{"formula": "C", "sg": "Fd-3m", "case": "Si on C's site next to a vacancy of C, in its lowest form at each charge", "xc": "DD-r²SCAN", "relaxation volume (charge 0) [Å³]": 3.4, "slope of the formation energy with tensile biaxial strain in the (001) plane (charge 0) [meV/%]": -176, "slope of the formation energy with tensile strain under uniaxial stress along [110] (charge 0, minimum over orientations) [meV/%]": -229, "slope of the formation energy with tensile strain under uniaxial stress along [110] (charge 0, maximum over orientations) [meV/%]": 55}
{"formula": "diamond cubic Si", "sg": "Fd-3m", "case": "magnesium at a substitutional site, charge +1, Td symmetry, atom: the defect's Mg, with 4 Si as neighbours", "xc": "HSE06 at r²SCAN's lattice", "single-atom (Einstein) wavenumber (stiffest axis, with all other atoms held, 64-site cell, one k-point) [cm-1]": 246}
{"formula": "Hf in place of Zr at the 180° domain wall on (100) in polar orthorhombic (Pca21) Hf0.5Zr0.5O2", "case": "with the tetragonal pattern reversed and the polar layers in register, cations ordered in planes that alternate along c, charge 0, defect at (0.5, 0, 0.5) of the non-polar parent's cell, one defect per 51 Å² of wall, wall moving with oxygen crossing the cation plane", "xc": "r²SCAN+rVV10", "remark": "not checked against measurements", "barrier for the wall to step through the defect (easier direction) [eV]": 0.099, "barrier for the wall to step through the defect (harder direction) [eV]": 0.125, "highest overall climb for the wall to pass the defect (easier direction) [eV]": 0.135, "highest overall climb for the wall to pass the defect (harder direction) [eV]": 0.139, "barrier for the same area of wall without the defect [eV]": 0.112}
{"formula": "an interstitial N2 molecule in amorphous In-Ga-Zn oxide (In:Ga:Zn = 3:1:1)", "case": "at a site beside a void where it rests at charge 0 as an N2 molecule, with N bonded to In at 2.62 Å, and N bonded to no metal, Fermi level at the conduction band minimum, against N2 gas", "xc": "HISS", "remark": "a learned potential made the glass; not checked against measurements; without dispersion; one site in one model", "formation energy (charge 0) [eV]": 1.40}
{"formula": "reaction RhH(PF3)(g) + e⁻ → RhH⁺(g) + PF3(g) + 2e⁻", "xc": "B2GP-PLYP-D3(BJ)//ωB97X-D3(BJ)", "remark": "not checked against measurements", "thermochemical threshold energy at 0 K [eV]": 10.82}
{"formula": "hydroxylated m-ZrO2(-111) slab carrying 4.5 bridging OH per nm²", "case": "reaction O-H* + Ru(tmm)(CO)3 → O-Ru(CO)3(tmm·H)* (Ru(tmm)(CO)3 = tricarbonyl(trimethylenemethane)ruthenium) at a full inhibitor layer of butanethiol (bound by BuSH + OH* → C4H9S* + H2O; 3.0 per nm²), less one molecule per cell,, simulation cell cross-section 1.33 nm²", "xc": "r²SCAN+rVV10", "remark": "an unconfirmed saddle", "Bader charge of the reacting O atom at the transition state [e]": -1.26, "Bader charge of the reacting H atom at the transition state [e]": 0.24, "Bader charge of the reacting Ru atom at the transition state [e]": 0.97, "Bader charge of the reacting C atom at the transition state [e]": -0.24}
{"formula": "fourth transition state in the aqueous cleavage of the Si-N bond of SiF3-NHSiH3 (a cluster model of silicon nitride) by OH⁻", "case": "3 further explicit waters, etchant at 1 mol/L, associative path; at this point: Si-N breaks", "xc": "ωB97M-V/SMD//B3LYP-D4", "Si-N Wiberg bond order (bond to the leaving group)": 0.25, "intrinsic atomic orbital charge on the central Si [e]": 1.98, "intrinsic atomic orbital charge on the leaving N [e]": -0.97}
{"formula": "gaseous RuF(CO)4", "case": "name: tetracarbonylfluororuthenium", "xc": "binary-encounter-Bethe (BEB) theory on Hartree-Fock orbitals with an ωB97M-V threshold", "remark": "not checked against measurements; Hartree-Fock's electronic state may differ from DFT's", "total electron-impact ionization cross section at 8 eV [Å²]": 0.00899, "total electron-impact ionization cross section at 10 eV [Å²]": 0.171, "total electron-impact ionization cross section at 12 eV [Å²]": 0.363, "total electron-impact ionization cross section at 15 eV [Å²]": 1.07, "total electron-impact ionization cross section at 20 eV [Å²]": 2.93, "total electron-impact ionization cross section at 30 eV [Å²]": 7.68}
{"formula": "dried amorphous SiO2 with 1.4 × 10¹⁴ free OH/cm² and strained, exposed surface Si", "case": "reaction SiH3Me → SiH2Me* + H* (opening one of the surface's Si-O bonds; SiH3Me = methylsilane), simulation cell cross-section 1.45 nm²", "xc": "rev-vdW-DF2//r²SCAN+rVV10", "remark": "r2SCAN+rVV10 missed its lab check on barriers; one patch of a glass that a learned potential made; the slab has a lower form", "activation barrier (from the adsorbed state) [eV]": 0.29, "transition-state energy (relative to the separated reactants) [eV]": -0.09}
{"formula": "dissociative electron ionisation of an isolated InFI2 molecule giving neutral InI2, F⁺ and 2 outgoing electrons", "xc": "B2GP-PLYP-D3(BJ)//ωB97X-D3(BJ)", "remark": "not checked against measurements", "thermochemical threshold energy at 0 K [eV]": 21.73}
{"formula": "a free-standing (210) film of 14 cation layers cut from rock salt (Fm-3m) MgO", "case": "bare", "xc": "r²SCAN+rVV10", "remark": "not checked against measurements", "mean bond length in cation layer 7 (counted from the surface, mean of both faces) [Å]": 2.096}
{"formula": "HfN", "sg": "Fm-3m", "case": "V_Hf–F complex, F adjacent to 3 Hf and 4 N, including the cost of creating the Hf vacancy, relative to gas-phase F2 and pure hafnium", "xc": "r²SCAN", "remark": "not checked against measurements", "solution energy (without zero-point energy) [eV]": -0.19, "solution energy (with zero-point energy) [eV]": -0.14}
{"formula": "an extra Zn atom in amorphous Si3N4", "case": "charge 0, mean over cells", "xc": "r²SCAN", "remark": "not checked against measurements; a learned potential made the glass; the guest binds to a flaw of the glass in some cells; a lower path may be missing", "barrier to migrate 10 Å from its lowest site [eV]": 3.56}
{"formula": "gaseous IrBr", "case": "name: iridium monobromide", "xc": "B2GP-PLYP-D3(BJ)//ωB97X-D3(BJ)", "remark": "the singlet is spin-contaminated, so the true gap is probably about twice this", "electronic energy of the singlet relative to the triplet [eV]": 0.38}
{"formula": "gaseous 1-C6H12", "case": "name: 1-hexene", "xc": "ωB97X-D3(BJ)", "shortest C-H bond length [Å]": 1.094, "longest C-H bond length [Å]": 1.106, "shortest C-C bond length [Å]": 1.334, "longest C-C bond length [Å]": 1.535}
{"formula": "the reaction Nb(CH2)* → Nb* + CH2* on Si-terminated NbSi2(10-12)", "xc": "harmonic transition-state theory on rev-vdW-DF2", "remark": "this method missed its lab check on barriers; the surface itself rearranges", "log10 of the backward rate constant in s⁻¹ (300 °C, per site at unit coverages)": 6.7}
{"formula": "O vacancy in an W(110)/monoclinic HfO2(010)/W(110) stack with 5.6 more O per nm²", "case": "N = 9.4×10¹³ cm⁻², m-HfO2 site coordinated to 3 Hf, 9.0 Å from the electrode's outermost plane at interface 1", "xc": "HSE", "remark": "one site in one model; not checked against measurements", "formation energy at the electrode's Fermi level (against O2 molecules) [eV]": 6.57, "scavenging energy to move this site's O into the electrode (negative if favourable) (between the electrode's inner atoms) [eV]": 7.13, "energy to move this site's O to the nearer interface (negative if favourable) [eV]": 2.78}
{"formula": "amorphous In-Ga-Zn oxide (In:Ga:Zn = 1:1:4)", "case": "H atom (of a hydroxyl; nearest O at 0.998 and 1.59 Å; its O has Zn at 2.07 Å (which has 4 O), In at 2.22 Å (5 O)) at interstitial H (charge +1; as a hydroxyl; nearest metals Zn at 2.5 Å, In at 2.6 Å, Ga at 2.7 Å, In at 2.8 Å and Zn at 2.9 Å)", "xc": "HSE06 on r²SCAN geometries", "remark": "such values missed their lab check, which had only other elements; a learned potential made the glass", "quadrupole coupling C_Q of ²H [MHz]": 0.193, "field-gradient asymmetry η": 0.09}
{"formula": "Sc-doped wurtzite GaN with Sc on 41.7% of cation sites", "case": "(0001) film, εxx = εyy = -2%, single SQS cell (Ga28Sc20N48), single ferroelectric domain", "xc": "DFT-LDA", "remark": "the same calculation in r2SCAN+rVV10 missed its lab check", "piezoelectric constant d33,f of a clamped film (along its normal) [pm/V]": 5.11}
{"formula": "(001)-oriented TiO2/GeO2 superlattice in the rutile structure", "case": "2/1 cation-layer stacking, stress-free P21/c structure, ideal rutile axes, a ≤ b, monodomain, clamped-cell response at 0 K", "xc": "r²SCAN+rVV10 with PBEsol's Born charges and ε∞", "remark": "this method missed its lab check; undoped rutile TiO2 comes out much too soft", "mean static permittivity": 61.7, "static permittivity normal to the layers": 54.0, "static permittivity along a": 65.3, "static permittivity along b": 65.9, "static permittivity along c": 54.0}
{"formula": "the gas-phase dissociative ionization e⁻ + InH3(PMe3) → InH3 + PMe3⁺ + 2 e⁻", "xc": "CCSD(T)//ωB97X-D3(BJ)", "remark": "not checked against measurements", "thermochemical threshold energy at 0 K [eV]": 8.72}
{"formula": "HF + Si(SiH3)(OSiH3)3 reaction yielding SiF(OSiH3)3 + SiH4 in water", "case": "1 M undissociated species in pure water, implicit solvent only", "xc": "PBE0-D3(BJ)/SMD//B3LYP-D4", "remark": "checked against only a few measurements; the continuum hydrates HF too weakly", "Gibbs energy of reaction at 25 °C [kJ/mol]": -135.5}
{"formula": "the reaction MoCl* → Mo* + Cl* on Mo(110)", "xc": "RPBE//rev-vdW-DF2", "remark": "this method puts whole depositions too far uphill", "reaction energy (each species adsorbed separately) [eV]": -0.19}
{"formula": "the gas-phase reaction ZnF2 → ZnF + F", "xc": "a collision-limit estimate on ωB97M-V//PBE0-D3(BJ) with Lindemann falloff", "remark": "not checked against measurements", "log10 of an upper bound on the rate constant in s⁻¹ (300 °C, in 100 Pa of N2)": -33.8}
{"formula": "a 4-atom Cu cluster on bare InP(110)", "case": "lowest form found, unreacted with the surface", "xc": "r²SCAN+rVV10", "remark": "this method missed its lab check; an atom lies within the surface; rests on an intact structure that is metastable against reacting with the surface", "energy per atom relative to the bulk metal [eV]": 0.85, "binding energy per atom against free atoms (positive if bound) [eV]": 3.29, "energy to split into adsorbed clusters of 2 and 2 atoms [eV]": 0.35}
{"formula": "wz-Al0.75Sc0.25N:Mg,Ti with 8.33% Mg and 8.33% Ti as percentages of all cation sites", "case": "zero stress, one Al28Sc12Ti4Mg4N48 special quasirandom structure (SQS)", "xc": "DFT-LDA", "remark": "the same calculation in r2SCAN+rVV10 missed its lab check", "optical permittivity perpendicular to c": 5.58, "optical permittivity along c": 6.00}
{"formula": "clean Al(110) surface after uptake of 26.7 O atoms/nm²", "case": "0.90 nm^2 surface supercell", "xc": "r²SCAN+rVV10", "remark": "a rebuilt layer, which a real surface needn't reach; from a provisional projection", "mean ICOHP of the intact back bonds to Al before the modification (lifted surface Al bonded to 4 O of the added atoms) [eV]": -2.02, "mean ICOHP of the intact back bonds to Al after the modification (lifted surface Al bonded to 4 O of the added atoms) [eV]": -0.58}
{"formula": "ordered Ge0.25Si0.75", "sg": "P-4m2", "case": "aluminum interstitial, alloy with an ordered atomic arrangement", "xc": "HSE", "remark": "a further charge may be stable; a lower state may be missing; this method missed its lab check", "highest stable charge [e]": 1, "lowest stable charge [e]": 0.00}
{"formula": "amorphous In-Ga oxide (In:Ga = 3:1)", "case": "O atom (bonded to 3 In and 1 Ga at 2.10 to 2.27 Å), defect-free, quenched sample 1", "xc": "r²SCAN", "remark": "such values missed their lab check; a learned potential made the glass", "quadrupole coupling C_Q of ¹⁷O [MHz]": 2.06, "field-gradient asymmetry η": 0.85}
{"formula": "As in place of Si at the WSi2(110) (tetragonal) / TiN(111) (Ti-terminated) coincidence interface", "case": "area per solute 0.71 nm², supercell with 4:9 surface cells, rotation angle 0.2°, in-plane strains in TiN of 1.2% and 0.4%", "xc": "r²SCAN", "remark": "not checked against measurements; an idealized interface, with no sites tried inside the TiN; the conductor would break within itself first", "free-surface segregation energy from a substitutional site in bulk WSi2 (negative if bound) (solute on the WSi2 fracture surface) [eV]": -1.31}
{"formula": "amorphous multicomponent oxide with In, Ga and Zn cations in a mole ratio of 1:3:2", "case": "O atom (bonded to 1 In, 2 Ga and 1 Zn; 2.50 Å from the defect) at an O vacancy (charge +2; the missing O was bonded to 2 In, 1 Ga and 1 Zn; nearest metals Ga at 2.1 Å, In at 2.3 Å, Zn at 2.5 Å, In at 2.7 Å and Ga at 3.6 Å)", "xc": "HSE06 on r²SCAN geometries", "remark": "such values missed their lab check; a learned potential made the glass; includes a lasting rearrangement of the glass; the sign means little, as η is near 1", "quadrupole coupling C_Q of ¹⁷O [MHz]": 1.25}
{"formula": "gas-phase dissociative ionization e⁻ + MoO2Cl(OEt) → MoO2Cl + OEt⁺ (rearranged) + 2 e⁻", "xc": "r²SCAN-D4//ωB97X-D3(BJ)", "remark": "not checked against measurements", "thermochemical threshold energy at 0 K [eV]": 10.63}